First-principles data

* Ag2AlInSe4 (#4), (2,2) superlattice: PBEsol V/N 25.9 Å³ per atom